When MgZrPt2 (100) in Fm-3m, No. 225 (2 Pt termination above MgZr) is calculated with DFT-r2SCAN, the work function is 5.01 eV.